compound  symmetry  case  method  remark  result
aqueous oxidation of the Si-Ge bond of Si(OH)-Ge at a corner of a ten-atom cage cut from silicon and capped with H, as on a (111) face, with Si elsewhere (a cluster model of SiGe) by peracetic acid  -  stepwise oxidation mechanism, 3 additional explicit waters, etchant concentration 1 mol/L  ωB97M-V/C-PCM//B3LYP-D4  this method missed its lab check  ΔG$_{RC}$ relative to isolated reactants (T = 25 °C) 25.4 kJ mol⁻¹; G(TS1) − G(separated reactants) for Si–O bond formation with H transfer at 25 °C 80.4 kJ mol⁻¹; Gibbs energy of the addition intermediate at 25 °C measured from the isolated reactants 74.2 kJ mol⁻¹; TS2 free energy at 25 °C referenced to infinitely separated reactants (Ge-O bond making, Si-Ge and O-O bond breaking) 94.6 kJ mol⁻¹; G(product complex) − G(separated reactants) at 25 °C -408.8 kJ mol⁻¹
silver on the Ni sublattice at the Σ3 (111)[1$\bar{1}$0] symmetric tilt grain boundary in NiAl with the CsCl structure  -  GB solute coverage = 3.52 atoms nm⁻²  r²SCAN + Landauer transport  this method missed its lab check on pure metals' clean boundaries; may not be converged  impurity-induced excess boundary resistance (resistance × area) 0.144 fΩ m²; Sharvin-corrected specific resistance 0.844 fΩ m²; mean electron reflectance 47.7 %; Landauer conductance per unit cross-sectional area 0.5654 ×10¹⁵ S/m²
amorphous GaZnO_x (Ga/Zn = 1/1)  -  Zn atom (bonded to 4 O; 3.23 Å from the defect) at an O vacancy with one H 4.0 Å away (charge -1; as H on metal; the missing O was bonded to 2 Ga and 2 Zn; the metals nearest to the vacant site are Ga at 1.3 Å, Zn at 1.8 Å, Zn at 2.1 Å, Zn at 3.2 Å and Zn at 3.4 Å)  DFT (r2SCAN)  not checked against measurements; a learned potential made the glass; metals trap two of the electrons; without the cell's charged background, about 0.2 eV higher per unit of positive charge; with the core hole its sign may differ  initial-state Zn 1s binding energy relative to the average for zinc in the defect-free film 0.15 eV; initial-state contribution to the Zn 1s binding energy shift, referenced to the same atom with no defect present 0.17 eV
cubic BP  F$\bar{4}$3m  C substituting for B at the (111) coherent twin boundary, polar rotation twin boundary, defect charge +1, with respect to the same defect in the bulk on the lower-energy side  r²SCAN (VASP)  not checked against measurements; uncertain by about 0.005 eV from the potential step across the fault  E$_{site}$ (hexagonal stacking, 1.0 Å from the fault midplane toward the anion face) 0.043 eV; E$_{seg}$ (cubic stacking, 1.6 Å from the fault midplane toward the cation face) 0.078 eV; E$_{site}$ (cubic stacking, 3.6 Å from the fault midplane toward the anion face) 0.014 eV; E$_{seg}$ (cubic stacking, 4.3 Å from the fault midplane toward the cation face) 0.042 eV; E$_{seg}$ (cubic stacking, 6.9 Å from the fault midplane toward the cation face) 0.045 eV
reaction Cu(acac)2(g) + CH3CH2OH(g) → Cu(s) + 2 Hacac(g) + CH3CHO(g)  -  Hacac: acetylacetone (enol), acac: acetylacetonate  ωB97M(2) with measured sublimation enthalpies  the same calculation in ωB97M-V missed its lab check  ΔH$_r$ at 298 K -0.21 eV
wurtzite GaN  P63mc  interstitial Cl, charge +1, no free-carrier scattering, 1e20 defects/cm³  PBEsol (partly with r²SCAN force constants) + T-matrix and Boltzmann transport  the same calculation in r2SCAN missed its lab check on dopants that give free carriers; the defect's scattering is probably a little low  mean phonon relaxation rate due to defect scattering at 1 THz 1.1 ns⁻¹; mean phonon relaxation rate due to defect scattering at 1.5 THz 12 ns⁻¹; mean phonon relaxation rate due to defect scattering at 2 THz 120 ns⁻¹; mean phonon relaxation rate due to defect scattering at 3 THz 69 ns⁻¹; mean phonon relaxation rate due to defect scattering at 4 THz 86 ns⁻¹; mean phonon relaxation rate due to defect scattering at 6 THz 84 ns⁻¹
polar orthorhombic (Pca21) HfO$_2$ with Tb on 6.25% of the cation sites and compensating vacancies on 1.56% of the O sites  -  no applied stress, random alloy modelled by one Hf$_{30}$Tb$_2$O$_{63}$ SQS, single-domain, axis convention: 1 the longest axis, 3 parallel to P on the fluorite-referenced branch  DFT (r2SCAN)  not checked against measurements  piezoelectric strain constant d$_{33}$ -1.7 pm/V; piezoelectric strain constant d$_{31}$ -3.3 pm/V; piezoelectric strain constant d$_{32}$ -1.9 pm/V; piezoelectric strain constant d$_{15}$ -3.3 pm/V; piezoelectric strain constant d$_{24}$ 6.6 pm/V; effective piezoelectric coefficient d33,f of a clamped film along c -3.26 pm/V
CH$_3$O/Al-terminated Al$_3$Ta(110) with an O precoverage of 10.8 nm⁻²  -  supercell area of 1.4 nm²  r²SCAN+rVV10//rev-vdW-DF2  the same calculation in rev-vdW-DF2 missed its lab check on clean surfaces; the surface itself rearranges; the layer rearranges into a lower form than its reference; the layer has a lower arrangement that the search missed  formation energy w.r.t. CH$_4$(g) + H$_2$O(g) + H$_2$(g) -1.66 eV; weakening of adsorption relative to the clean surface (positive if weaker) -1.28 eV
reaction NiCp(NO)* → Ni(cyclo[CCHCHCHCH])(NO)* + H* on Ni-terminated δ-Ni2Si(100) (axes b < a < c) precovered with 13.4 Si per nm²  -  supercell area of 1.05 nm²  r²SCAN+rVV10//rev-vdW-DF2  the same calculation in rev-vdW-DF2 missed its lab check on clean surfaces' barriers; the surface itself rearranges; it binds differently on the clean surface  difference in gas-referenced transition-state energy between the covered and clean surfaces (covered − clean) 0.83 eV
the reaction SiH3N(CH3)2* → SiH2N(CH3)2* + H* on Si-terminated PtSi(011) (axes b < a < c) precovered with 3.8 PF3 per nm²  -  1.58 nm² cell  r²SCAN+rVV10//rev-vdW-DF2  the same calculation in rev-vdW-DF2 missed its lab check on clean surfaces' barriers; counts from the reactant's rearranged layer  difference in gas-referenced transition-state energy between the covered and clean surfaces (covered − clean) 0.45 eV
Si(111), with one OH on each top Si atom  -  ordered monolayer of the silanetriol C12H28O3Si (O-H* + R-Si(OH)3 → O-Si(OH)2R* + H2O, R = dodecyl), 3.91 molecules per square nanometre, with 2 in the computational cell  BEEF-vdW on rev-vdW-DF2 geometries  this kind of calculation missed its lab check; such changes were mostly too negative; the silanes aren't cross-linked  surface-dipole contribution to the work function change on coating (vacuum-level step, no band bending) 0.58 eV
gaseous MnCp2  -  name: bis(cyclopentadienyl)manganese  binary-encounter-Bethe (BEB) theory on G0W0 levels//ωB97X-D3(BJ)  not checked against measurements; a ground state's spin is unsure  Maxwellian electron-impact ionization rate coefficient at T$_e$ = 2 eV 1.7e-15 m³/s; Maxwellian electron-impact ionization rate coefficient at T$_e$ = 3 eV 9.7e-15 m³/s; Maxwellian electron-impact ionization rate coefficient at T$_e$ = 5 eV 4.9e-14 m³/s; Maxwellian electron-impact ionization rate coefficient at T$_e$ = 10 eV 2.2e-13 m³/s
clean Al(111)  -  surface Al atom (bonded to 9 Al, and to O of the adsorbate; level with the adsorbate-free surface's top heavy atom; one of 4 alike) beside the adsorbed product of the step O2 → O* + O* (O2 dissociates at its O-O bond), 0.91 nm⁻² coverage  r²SCAN ΔSCF on r²SCAN+rVV10 geometries  its lab check passed, but had no case like this; the product may have lower forms  Al 2p3/2 binding energy (referenced to the Fermi level, calibrated to one measured line) 73.06 eV; ΔE$_B$(Al 2p3/2) relative to the substrate line 0.41 eV; initial-state component of the Al 2p3/2 binding energy shift with respect to the substrate line 0.31 eV; final-state component of the Al 2p3/2 CLS (referenced to the substrate line) 0.10 eV
4H-SiC  -  complex formed by a C-on-Si antisite defect and interstitial C, 4H polytype, charge +1, spin 1/2, on the quasi-cubic site of Si, about Cs symmetry, nucleus: Si with 4 C at 1.86 to 1.89 Å, 2.6 Å from the atom with the most spin, mean of 2 alike  DD-PBE0 on HSE06 geometries  the isotropic part lacks core polarization  isotropic ²⁹Si hyperfine parameter A$_{iso}$ -52.2 MHz; ²⁹Si anisotropic hyperfine parameter b (with A∥ = a + 2b) -2.86 MHz
solid Er(C5H4SiMe3)3 (C5H4SiMe3 has SMILES C[Si](C)(C)c1cc[cH-]c1)  -  molecular crystal, space group Pbca, 8 formula units per primitive cell, an ordered model of a disordered crystal  PBE0-D4//rev-vdW-DF2  the same calculation in rev-vdW-DF2 missed its lab check on differences between like compounds  static-lattice sublimation energy 132.5 kJ mol⁻¹; Δ$_{sub}$H at 298 K (approximated by static Δ$_{sub}$E − 2RT) 127.5 kJ mol⁻¹; dispersion component (D4) of the static energy of sublimation 154.7 kJ mol⁻¹
amorphous In-Ga oxide (In:Ga = 1:1)  -  O atom (bonded to 4 In; 2.56 Å from the defect) at an O vacancy with one H 3.2 Å away (charge -1; as H on metal; the missing O was bonded to 1 In and 2 Ga; the metals nearest to the vacant site are In at 1.7 Å, Ga at 1.7 Å, Ga at 2.2 Å, Ga at 2.6 Å and Ga at 3.5 Å)  HSE06 on r²SCAN geometries  such values missed their lab check; a learned potential made the glass; metals trap two of the electrons, and in HSE06 such forms are almost never as stable as charge +1; includes a lasting rearrangement of the glass  ¹⁷O quadrupole coupling constant (C_Q) -2.04 MHz
Ge(110), with one H on each top Ge atom  -  etch step (*Ge)(*GeH)2Ge• + COF2(g) → (*Ge)(*GeH)2GeF + COF(g) (the dangling bond taking F from COF2), 1.36 nm² cell  r²SCAN+rVV10  -  Ge–F distance of the newly created bond at the product geometry 1.78 angstrom
SiO$_2$ on Si(001) with in-plane ε$_{xx}$ = ε$_{yy}$ = +1.5% (tensile)  -  O atom (bonded to 2 Si at 1.63 to 1.70 Å with an angle of 148°; 2.2 Å from the defect's centre; 1.8 Å into the Si from the interface) at a Si vacancy (charge 0; 2.1 Å into the Si from the interface) in a stack  hybrid DFT (HSE06)  one small model of the interface; atoms move off their sites  ground-state intrinsic atomic orbital (IAO) charge on the oxygen atom -0.90 e
α-Al$_2$O$_3$  R$\bar{3}$c  Ni interstitial defect, charge -1, spin 1/2, about C1 symmetry, nucleus: O with 3 Al at 1.81 to 1.94 Å and 1 Ni at 1.98 Å, 1.98 Å from the atom with the most spin  DD-PBE0 on HSE06 geometries  this charge is never the stable one  ¹⁷O isotropic hyperfine coupling constant -111 MHz; ¹⁷O dipolar hyperfine coupling T (A∥ = a$_{iso}$ + 2T) -10.7 MHz; ¹⁷O quadrupole coupling constant 2.05 MHz; Voronoi atomic spin population ρ 0.069 electrons
HfZrO4  Pc  Si on Hf's site next to Sr on Hf's site, polar orthorhombic phase, Hf and Zr in alternate (001) planes, charge -1, spin 1/2, about C1 symmetry, nucleus: Zr with 7 O at 2.05 to 2.27 Å, 2.27 Å from the atom with the most spin  r²SCAN on HSE06 geometries  this charge is never the stable one; the isotropic part lacks core polarization; in a test radical the isotropic part was over 25% off the all-electron value  ⁹¹Zr anisotropic hyperfine coupling constant b (A∥ = a + 2b) 0.40 MHz
protolytic elimination of HCl from ReCl$_5$ + CH$_3$OH to form Re(CH$_3$O)Cl$_4$ in the gas phase  -  -  ωB97X-D3(BJ)  -  Δ$_r$S(298 K, 1 bar) -10.8 J/(mol K); change in zero-point energy on reaction -8.8 kJ mol⁻¹
gas-phase dissociative ionization e⁻ + Y(NHMe)3 → Y(NHMe)2 + NHMe⁺ (rearranged) + 2 e⁻  -  -  r²SCAN-D4//ωB97X-D3(BJ)  not checked against measurements  thermochemical threshold E$_{th}$(0 K) 9.76 eV
splitting of Si(OSiH$_3$)(OH)$_2$–CH$_3$ (a cluster mimicking low-k organosilica) at the Si–C bond by NH$_2$O⁻ under aqueous conditions  -  explicit solvation by 3 further H2O, 1 mol dm⁻³ etchant, by an associative mechanism  ωB97M-V/SMD//B3LYP-D4  this method missed its lab check; B3LYP-D4 and ωB97M-V disagree, so the saddle may be misplaced  gas-phase electronic contribution to ΔG‡ at 25 °C 149.6 kJ mol⁻¹; ΔΔG‡_solv (continuum model, 25 °C) 8.4 kJ mol⁻¹; contribution of the zero-point energy change to the free energy of activation at 25 °C -13.9 kJ mol⁻¹; finite-temperature enthalpy correction to the Gibbs free energy barrier (without ZPVE) at 25 °C 0.3 kJ mol⁻¹; entropic component of the activation free energy (−TΔS, 25 °C) 2.5 kJ mol⁻¹
gaseous AsO2Br  -  name: bromodioxoarsenic  binary-encounter-Bethe (BEB) theory on G0W0 levels//ωB97X-D3(BJ)  this method missed its lab check  total electron ionization (EI) cross-section maximum 9.80 Å²
Zn at the Σ3 (112)[1-10] symmetric tilt grain boundary in fcc Ir  -  substituting for Ir, 5.52 solute atoms per nm²  LAK + Landauer transport  the same calculation in r2SCAN missed its lab check on pure metals' clean boundaries; may not be converged  impurity-induced excess boundary resistance (resistance × area) 0.467 fΩ m²; Sharvin-corrected specific resistance 1.07 fΩ m²; mean electron reflectance 67.8 %; Landauer conductance per unit cross-sectional area 0.6336 ×10¹⁵ S/m²
amorphous In-Ga-Zn oxide (In:Ga:Zn = 2:1:3)  -  O atom (bonded to 2 In, 1 Ga and 1 Zn at 1.89 to 2.30 Å), defect-free, quenched sample 7  r²SCAN with semicore states  such values missed their lab check; a learned potential made the glass; the sign means little, as η is near 1  ¹⁷O quadrupole coupling constant (C_Q) 1.21 MHz
interstitial Ga atom in the vicinity of the a-HfO$_2$/a-InGaZn$_4$O$_7$ interface  -  5.0 Å into the amorphous HfO2 from interface 1, bonded to 6 O at charge +3  hybrid DFT (HSE06)  one site in one model  net spin moment, q = +3 0.00 μ_B; nearest-neighbor distance of the Ga atom, to O, charge state +3 1.831 angstrom; IAO atomic charge of Ga for the defect in charge state +3 0.93 e
[Cu(C$_9$H$_6$NO)(H$_2$O)$_4$]⁺(aq)  -  octahedral, doublet, ligand bound by 1 phenolic O and 1 ring N; ligand, in any protonation state: 8-hydroxyquinolinate  ωB97M-V/SMD//B3LYP-D4 with no outer waters  -  Cu–ligand phenolic O Wiberg bond index 0.27; Cu–N(ring) WBI 0.24; min. Cu–O(aqua) Wiberg bond order (WBO) 0.06; maximum Cu–OH₂ Wiberg bond index 0.15
trigonal Ni$_2$Al$_3$  P$\bar{3}$m1  free-standing wire, 1.15 nm across and running along [2$\bar{1}$$\bar{1}$0],, 31 atoms/cell, cell formula Al$_{19}$Ni$_{12}$, 300 K, I ∥ wire axis  PBEsol on rescaled r²SCAN geometries  not checked against measurements  ballistic conductance 6.02 G₀; ballistic electrical conductance divided by cross-section area 0.446 ×10¹⁵ S/m²; ballistic G/A as a fraction of the bulk value 0.749; relative conductivity σ/σ$_{bulk}$ (constant-τ approximation, same τ for both) 0.491
a-InGaZnO (In:Ga:Zn = 1:1:4)  -  O atom (bonded to 1 Ga and 3 Zn; to 2 Ga and 2 Zn without the defect; 2.33 Å from the defect) at an O vacancy (charge +2; the missing O was bonded to 4 Zn; nearest metals Zn at 1.9 Å, Zn at 2.0 Å, Zn at 2.2 Å, Zn at 2.5 Å and Zn at 3.4 Å)  DFT (r2SCAN)  not checked against measurements; a learned potential made the glass; includes a lasting rearrangement of the glass; without the cell's charged background, about 0.2 eV higher per unit of positive charge; with the core hole its sign may differ  initial-state O 1s binding energy relative to the average for oxygen in the defect-free film 0.22 eV; initial-state contribution to the O 1s binding energy shift, referenced to the same atom with no defect present 0.30 eV
a-InGaZnO (In:Ga:Zn = 2:3:1)  -  11 O atoms (those within 4 Å of the defect) at interstitial H (charge -1; as H on metal; nearest metals In at 2.0 Å, In at 2.0 Å, Ga at 2.6 Å, Zn at 3.2 Å and In at 3.3 Å)  DFT (r2SCAN)  not checked against measurements; a learned potential made the glass; usually not the lowest form at this charge; without the cell's charged background, about 0.2 eV higher per unit of positive charge  average O 1s XPS binding-energy shift (initial-state approximation, referenced to the same atoms without the defect) -0.05 eV
RhCl3 adsorbed on (110)-oriented, Al/Rh-terminated RhAl after prior adsorption of 3.0 CH3CH(CH2)CH3 per nm²  -  slab cell with a surface area of 1.01 nm²  rev-vdW-DF2  the layer rearranges into a higher form than its reference, and a lower one may exist; an adsorbed state may be short-lived; it may split as it lands  nearest-neighbour Rh_ads–Al_surf distance 2.46 angstrom; nearest-neighbour distance from adsorbate Rh to surface Rh 2.86 angstrom; nearest-neighbour Cl_ads–Rh_surf distance 2.40 angstrom; longest intra-adsorbate Rh-Cl bond length 2.39 angstrom